A surface Zn atom (bonded to 3 O, and to Cl of the adsorbate; 0.1 Å above the adsorbate-free surface's top heavy atom) beside reacted SiMe3Cl (split into C3H9Si (on O) and Cl (on Zn)) on bare wurtzite ZnO(10-10) surface (areal coverage of 0.75 per square nanometer) was studied in r²SCAN ΔSCF on r²SCAN+rVV10 geometries (remark: its lab check passed, but had no case like this; other products may be lower), where its core-level Zn 2p3/2 binding-energy shift (relative to the substrate's own line) equals 1.03 eV, its initial-state part of the Zn 2p3/2 shift (relative to the substrate's own line) equals 0.88 eV and its final-state (screening) part of the Zn 2p3/2 shift (relative to the substrate's own line) equals 0.15 eV.